Simulation summary

| Crystal | Symmetry | System | Theory | Remark | E_surf [J/m^2] |
|---|---|---|---|---|---|
| CuGa₃O₅ | P2₁/m | (100) face | r²SCAN+U+rVV10 | - | 0.8 |
| CdF₃In | Pnma | (010) face | r²SCAN+rVV10 | - | 0.4 |
| Pt2Zn | Pmma | (201) surface | r²SCAN | - | 1.6 |
| Co₂LaO₈PrSrTh | Cm | (113) face | r²SCAN | may be polar | 0.9 |